Computed values

When the Ti_Ir–O_Ir pair (with O off-center) in Ir (iridium) (Fm-3m) (supercell of 108 sites, pair distance 2.81 Å, ideal sites 2.72 Å apart, 1 shared host neighbour, O with 3 neighbouring Ir) is calculated with r2SCAN meta-GGA, the closest O-Ir contact is 2.01 Å and the off-centre shift of oxygen relative to its lattice site is 1.07 Å.